C6H10S6 [C2] (at 6 GPa) was studied in rVV10, where its hole mass (harmonic mean over directions) equals 2.376 m_e.
Within PBEsol+D3, C9H5N [P-1, triclinic] (under an applied pressure of 2 GPa) is found to have a hole mass (harmonic mean over directions) of 2.996 m_e.
Within WC, Mg6Te5Se [C2/m, monoclinic] (uniaxial [010] strain of -3.6%) (remark: doubtful: the gap is so narrow that the bands may be inverted) is found to have a hole mass (harmonic mean over directions) of 0.293 m_e.
Within PBEsol, LiGaMn2O6 [R3, rhombohedral] (in the ferromagnetic phase) is found to have a hole mass (harmonic mean over directions) of 2.407 m_e and a largest spin moment on one atom of 2.746 μB.
Mg3WN4 [C2/m, monoclinic] ((001) biaxial strain, ε = +0.5%) was studied in r2SCAN, where its hole mass (harmonic mean over directions) equals 0.806 m_e, its energy relative to the unstrained cell equals 0.184 meV/atom and its mean in-plane stress, positive in tension equals 0.661 GPa.
ZrMo2O8 [P-3m1, trigonal] (under an applied pressure of 4.5 GPa) was studied in rev-vdW-DF2, where its hole mass (harmonic mean over directions) equals 2.236 m_e.
orthorhombic-II HfO2 ((001) biaxial strain, ε = +3%) was studied in mTASK (remark: doubtful), where its hole mass (harmonic mean over directions) equals 0.971 m_e.
Within r2SCAN, SrZrN2 [I-42d, tetragonal] (under an applied pressure of 6 GPa) is found to have a hole mass (harmonic mean over directions) of 0.995 m_e.
BiCrBr6 [C2] was studied in r2SCAN+rVV10, where its hole mass (harmonic mean over directions) equals 2.426 m_e and its largest spin moment on one atom equals 2.944 μB.
Hf2Ag2ZnF14 [C2/m, monoclinic] was studied in PBEsol (remark: doubtful: the gap is so narrow that the bands may be inverted), where its hole mass (harmonic mean over directions) equals 1.863 m_e.
Within r2SCAN, CsScMnCl6 [P312, trigonal] (remark: doubtful) is found to have a hole mass (harmonic mean over directions) of 6.339 m_e.
Within MGGAC, Xe [Im-3m] (+1.2% shear strain between [001] and [110]) (remark: doubtful) is found to have a hole mass (harmonic mean over directions) of 2.360 m_e.
C6H6IP [P2_1/m, monoclinic] (under an applied pressure of 2 GPa) was studied in HLE16, where its hole mass (harmonic mean over directions) equals 2.636 m_e.
8H-ZnS ((11-20) biaxial strain, ε = +1.2%) was studied in N12, where its hole mass (harmonic mean over directions) equals 0.499 m_e. When unstrained ZnS (phase not stated) is measured, the hole mass is 0.59 m_e.
Within rVV10, CTe2 [Pnma, orthorhombic] is found to have a hole mass (harmonic mean over directions) of 0.539 m_e.
Within mBEEF, CuSiO3 [Pmma, orthorhombic] ((001) biaxial strain, ε = -1.6%) (remark: not the ground state; doubtful) is found to have a hole mass (harmonic mean over directions) of 2.079 m_e.
KNbO3 [P4mm] (+2% biaxial strain in the (110) plane) was studied in HSE06 (remark: doubtful), where its hole mass (harmonic mean over directions) equals 1.471 m_e.
Within LDA, GaCl3 [P2_1/c, monoclinic] (under an applied pressure of 8 GPa) is found to have a hole mass (harmonic mean over directions) of 1.191 m_e.
ScBiO3 [Cc] was studied in PBEsol (remark: doubtful), where its hole mass (harmonic mean over directions) equals 1.715 m_e.
Rb2NaFeBr6 [Fm-3m, cubic] was studied in vdW-DF2 (remark: not the ground state; doubtful), where its hole mass (harmonic mean over directions) equals 1.306 m_e.
SrPb2Te3 [P-3m1, trigonal] was studied in MS2, where its hole mass (harmonic mean over directions) equals 0.255 m_e.
Rb3AgH4 [Imm2, orthorhombic] was studied in N12-SX (remark: doubtful), where its hole mass (harmonic mean over directions) equals 1.215 m_e.
KInCl3 [R3, rhombohedral] was studied in r2SCAN+D3(BJ), where its hole mass (harmonic mean over directions) equals 1.472 m_e.
KHBr2 [R-3m, rhombohedral] was studied in r2SCAN, where its hole mass (harmonic mean over directions) equals 1.522 m_e, its shear modulus (Hill average) equals 1.20 GPa, its Young's modulus (Hill average) equals 3.46 GPa, its elastic constant C11 equals 11.13 GPa and its elastic constant C12 equals 8.07 GPa.